bare Cu(111) surface, surface Cu atom (bonded to 9 Cu, and to Br and Ge of the adsorbate; level with the adsorbate-free surface's top heavy atom; one of 2 alike) beside reacted GeBr4 (split into Br2Ge (on Cu) and 2 × Br (on Cu)), at a coverage of 1.14/nm²; r²SCAN ΔSCF on r²SCAN+rVV10 geometries (remark: its lab check passed, but had no case like this; other products may be lower); core-level Cu 2p3/2 binding energy (from the Fermi level, calibrated to one measured line) 932.83 eV; core-level Cu 2p3/2 binding-energy shift (relative to the substrate's own line) 0.03 eV; initial-state part of the Cu 2p3/2 shift (relative to the substrate's own line) -0.11 eV; final-state (screening) part of the Cu 2p3/2 shift (relative to the substrate's own line) 0.14 eV
Si₀.₅Ge₀.₅(100)-(2×1), with one F on each dimer atom, etch step (*Si)GeF3 + *Si-F → *Si + *Si + GeF4(g) (GeF4 leaving, with a neighbour's F; once the site has reacted with 2 F2), one Ge at the site coordinated before the step to F at 1.70, 1.74 and 1.75 Å and Si at 2.38 Å, 1.22 nm² simulation cell; HSE06-D3(BJ)//r²SCAN+rVV10 with a ωB97M-V cluster correction (remark: r2SCAN+rVV10 missed its lab check on barriers; a higher saddle may lie on the way; a lower path may exist; one random arrangement of the alloy; other bonds change too; the saddle covers only a later part of the step); activation barrier 2.80 eV; overall barrier (largest rise from any state to a later one, desorption included) 2.80 eV
SiMe3(OH) adsorbed on hydroxylated monoclinic ZrO2(-111), with 4.5 bridging OH per nm², associative (non-dissociative) adsorption at 0.75 nm⁻²; RPBE-D3//r²SCAN+rVV10 (remark: not checked against measurements; at best metastable, as a reacted form is lower in r2SCAN+rVV10; a bond of the surface opens); adsorption energy (negative if bound) -1.29 eV
dissociation of adsorbed H₂ into 2 H adatoms on Rh(111) at an acetylacetonate coverage of 1.3 nm⁻², 1.57 nm² cell, acac: acetylacetonate; r²SCAN+rVV10//rev-vdW-DF2 (remark: not checked against measurements; it may split as it lands; the slab's lower magnetic state isn't used); reaction energy (each species adsorbed separately) -0.61 eV
3C-SiC (F-43m) with P on 1.56% of the Si sites (7.6×10²⁰ cm⁻³), periodic array of neutral dopants, at the undoped r2SCAN lattice, no spin-orbit coupling; HSE06 on r²SCAN geometries (remark: not checked against measurements); Fermi level above the conduction band edge 0.429 eV
Si(100)-(2×1), with one H on each dimer atom, C atom (in C6H10; bonded to 2 H and 2 C; one of 2 alike) of reacted 3-hexyne (inserted into a surface Si-Si bond), coverage 0.85 per nm²; r²SCAN ΔSCF on r²SCAN+rVV10 geometries (remark: other products may be lower); core-level C 1s binding energy (from the vacuum level of the adsorbate-free surface, calibrated to one measured line) 289.50 eV
scandium trialuminide (Al₃Sc) in #221, H bound to the Sc vacancy, H with 4 Al and 1 Sc neighbors; PBEsol on rescaled r²SCAN geometries (remark: not checked against measurements); binding energy of interstitial H to the vacancy (positive if they attract, without zero-point energy) 0.17 eV; binding energy of interstitial H to the vacancy (positive if they attract, with zero-point energy from r2SCAN) 0.22 eV
C36 TiCr₂ in #194, r2SCAN-optimized geometry; HSE06 + Boltzmann transport with a constant mean free path (remark: not checked against measurements); transverse orbital magnetoresistance Δρ/ρ (averaged over three axes, with field times mean free path at 100 T nm) 2.1 %; transverse orbital magnetoresistance Δρ/ρ (averaged over three axes, with field times mean free path at 1000 T nm) 41 %; longitudinal orbital magnetoresistance Δρ/ρ (averaged over three axes, with field times mean free path at 100 T nm) 0.65 %; longitudinal orbital magnetoresistance Δρ/ρ (averaged over three axes, with field times mean free path at 1000 T nm) 9.0 %
the aqueous cleavage of the Ge-Ge bond of Ge(OGeH3)3-GeH3 (a cluster model of germanium under its native oxide) by OH⁻, 3 further explicit waters, etchant at 1 mol/L, associative path; ωB97M-V/SMD//B3LYP-D4 (remark: this method missed its lab check); Gibbs energy of the product complex relative to the separated reactants (25 °C) -1.7 kJ/mol
OH-terminated α-cristobalite SiO₂(101) bearing 4.9 single Si–OH groups per square nanometer, Cl atom (in Cl4H2NSi2; bonded to Si; Cl-Si 2.05 Å) of the adsorbed product of the step O-Si(SiCl3)Cl2* + NH3 → O-Si(SiCl3)Cl(NH2)* + HCl (earlier: Si2Cl6 binds at O-H and loses Cl as HCl; SiCl3 = trichlorosilyl), at a coverage of 0.61/nm²; r²SCAN ΔSCF on r²SCAN+rVV10 geometries (remark: its lab check passed, but had no case like this; the product may have lower forms); core-level Cl 2p3/2 binding energy (from the vacuum level of the adsorbate-free surface, calibrated to one measured line) 205.72 eV
Al(N(CH3)2)2(Me-amd) adsorbed on Al/Ni-terminated NiAl(110), Me-amd: N,N'-dimethylacetamidinate; rev-vdW-DF2 (remark: this method missed its lab check on binding energies); harmonic free energy of adsorption at 10 Pa (200 °C) -0.34 eV; harmonic free energy of adsorption at 10 Pa (300 °C) 0.06 eV; harmonic free energy of adsorption at 10 Pa (400 °C) 0.45 eV
unimolecular gas-phase decomposition of Te(SiH₃)Cl to TeCl + SiH₃; PBE0-D3(BJ)//ωB97X-D3(BJ) (remark: not checked against measurements); bond dissociation energy at 0 K 2.50 eV
m-hafnium(IV) oxide, point defect Mn_{Hf}, total magnetization (μB): 3 for q = 0, 4 for q = -1; HSE06; transition level above valence band (0/-1) 1.93 eV; transition level below conduction band (0/-1) 3.79 eV
iridium (Ir) in #225, under (111)[11̄0] shear, all other stress components relaxed; r2SCAN; lowest phonon frequency (over a small supercell's wavevectors without the translations, negative if imaginary, at 10.5% shear strain) 1.35 THz
wurtzite beryllium monoxide in #186, (B_{Be}–Hᵢ) defect complex, charge -2, C1 symmetry, local vibrational mode: the highest of 3, mainly a stretch of B-H; r2SCAN; anharmonic fundamental wavenumber (along this mode alone) 2944 cm-1; anharmonic first-overtone wavenumber 5814 cm-1; anharmonic fundamental wavenumber (with D in place of H) 2178 cm-1; anharmonic H/D wavenumber ratio 1.352; anharmonic change of the wavenumber (from the harmonic one) -2.4 %
amorphous InGaZnO4 of low density (4.75 g/cm³), O atom (bonded to 1 Ga and 2 Zn; 3.78 Å from the defect) at interstitial H (charge +1; as a hydroxyl; nearest metals Zn at 2.4 Å, Zn at 2.4 Å, Ga at 2.7 Å, In at 2.9 Å and Zn at 3.4 Å); LAK on r²SCAN geometries (remark: such values missed their lab check; a learned potential made the glass); quadrupole coupling C_Q of ¹⁷O 3.96 MHz
a-In–Ga–Zn–O with cation ratio In:Ga:Zn = 2:3:1, Zn atom (bonded to 5 O at 1.95 to 2.29 Å), defect-free quenched configuration #2; HSE06 on r²SCAN geometries (remark: such values missed their lab check; a learned potential made the glass); quadrupole coupling C_Q of ⁶⁷Zn -23.6 MHz
a-In–Ga–Zn–O with cation ratio In:Ga:Zn = 2:1:2, O atom (bonded to 1 In and 2 Ga; to 2 In and 2 Ga without the defect; 1.99 Å from the defect) at an O vacancy holding one H (charge +1; as H on metal; the missing O was bonded to 1 In and 2 Ga; nearest metals Ga at 2.1 Å, Ga at 2.4 Å, In at 2.7 Å, Zn at 3.2 Å and Zn at 3.2 Å); LAK on r²SCAN geometries (remark: such values missed their lab check; a learned potential made the glass); quadrupole coupling C_Q of ¹⁷O 3.72 MHz
isolated neutral Y–Hf atom pair, lowest-energy state found, zero impact parameter, as a function of c.m. collision energy; scalar-relativistic CCSD(T) (remark: not checked against measurements; lacks spin-orbit coupling, which matters here); distance of closest approach (at 10 eV) 1.697 Å; distance of closest approach (at 30 eV) 1.461 Å; distance of closest approach (at 100 eV) 1.179 Å
dissociative electron ionisation of an isolated SiFI molecule giving neutral SiF, I⁺ and 2 outgoing electrons; r²SCAN-D4//ωB97X-D3(BJ) (remark: not checked against measurements); thermochemical threshold energy at 0 K 13.52 eV
decomposition of adsorbed SiBrCl to adsorbed SiBr and adsorbed Cl on silicon-terminated TiSi(210) (indexed with b < c < a); harmonic transition-state theory on rev-vdW-DF2 (remark: this method missed its lab check on barriers); log10 of the forward rate constant in s⁻¹ (200 °C) 11.2; log10 of the forward rate constant in s⁻¹ (300 °C) 11.5; log10 of the forward rate constant in s⁻¹ (400 °C) 11.7; log10 of the backward rate constant in s⁻¹ (300 °C, per site at unit coverages) 11.5
MoO₂Br₂ on Br-precovered Mo(110) (5.3 Br/nm²), surface cell area 1.12 nm²; r²SCAN+rVV10//rev-vdW-DF2 (remark: the same calculation in rev-vdW-DF2 missed its lab check on clean surfaces; the layer rearranges into a higher form than its reference, and a lower one may exist; it may split as it lands); change in adsorption energy from the clean surface (positive if weaker) 1.91 eV
Ge(111) with one Cl bonded to every outermost Ge atom, etch step (*Ge)2GeCl2 + HCl(g) → (*Ge)GeCl3 + *GeH (HCl breaking the Ge-Ge back bond; once the site has reacted with 1 HCl), 1.25 nm² surface cell; r²SCAN+rVV10 (remark: not checked against measurements; includes the strain of a crowded layer); adsorption energy before reaction (negative if bound) -0.17 eV; reaction energy (from the separated reactants to the product, at the best site found) 0.30 eV
gas-phase ion-pair formation e⁻ + Ta(NtBu)(NEt2)2 → Ta(NEt2)2⁺ (rearranged) + NtBu⁻ + e⁻; PBE0-D3(BJ)//ωB97X-D3(BJ) (remark: not checked against measurements; a ground state's spin is unsure); thermochemical threshold energy at 0 K 11.05 eV